Computed values

Hf4Si2GeZn (P-6m2, hexagonal)
functional: PET-MAD-S 1.6 (machine-learned potential)
incompressibility: 108 GPa

Lu6CN2 (C2/m, monoclinic)
functional: MACE-MPA-0 (machine-learned potential)
incompressibility: 88 GPa

BaMoPO6 (P312, trigonal)
functional: PET-OMat-S (machine-learned potential)
incompressibility: 106 GPa

Cr7Ga (I4/mmm, tetragonal)
functional: GGA-PBEsol
remark: doubtful
incompressibility: 135 GPa